Computed values

[r2SCAN+rVV10] LiBaP in P63/mmc: atomic volume = 25.4 Å³ per atom
[r²SCAN] GeNb3S6 in P63/mcm: mean Li half-cell voltage on discharge to 0.05 V = 1.12 V, capacity for lithium uptake on discharge to 0.05 V = 776 mAh/g, volume change on Li uptake down to 0.05 V = 105 %
[r²SCAN] Pd2IrHf in P4/mmm: ρ = 15.52 g/cm^3, decomposition energy (negative if stable) = 81 meV/atom, E_coh per atom = 6.21 eV per atom, density of states at the Fermi energy = 0.72 per eV per atom
[r2SCAN+rVV10] LiMnO4·3H2O in P63mc: atomic volume = 8.7 Å³ per atom
[r2SCAN+rVV10] HfCs2Te3 in C2/c: shear modulus = 5.3 GPa, tensile modulus = 14.5 GPa
[r²SCAN] Ca3Ir2Zn2Si4 in Immm: shear modulus = 67 GPa, tensile modulus = 165 GPa
[r²SCAN] Be3Y2CaSi3 in P-62m: ρ = 3.37 g/cm^3, decomposition energy (negative if stable) = 29 meV/atom, E_coh per atom = 4.56 eV per atom, density of states at the Fermi energy = 0.38 per eV per atom
[r2SCAN+D4] S2Cl2·H2O in P21: ρ = 1.80 g/cm^3
[HSE06] β-tin monosulfide: computed smallest direct gap = 1.11 eV; vs lab value: SnS (orthorhombic, Pnma): smallest direct gap 1.3 eV (bulk)
[r²SCAN] Hg4RhNi in P4/mmm: ρ = 13.05 g/cm^3, E_coh per atom = 1.98 eV per atom, density of states at the Fermi energy = 0.37 per eV per atom
[HSE06] Al3O3N in R-3m: computed smallest direct gap = 5.90 eV, ρ = 3.75 g/cm^3, decomposition energy (negative if stable) = 54 meV/atom; vs lab value: Al3O3N (cubic, Fd-3m): density 3.78 g/cm³ (calculated from lattice parameter)
[r²SCAN] Au2RuHo6 in P-62m (remark: 4f moments left out): net magnetization = 0.00 Bohr magnetons per atom
[r²SCAN] PbInCdRh3 in P3m1: ΔH_f = -0.25 eV per atom
[r2SCAN+U] cryolite-type sodium hexafluorovanadate(III): ΔH_f = -3.13 eV per atom
[r2SCAN+U+rVV10] VMg2Cl6 in P-31m: ΔH_f = -1.98 eV per atom
[r2SCAN+rVV10] K35F39 in P2/m, treated as non-magnetic: B_0 = 21 GPa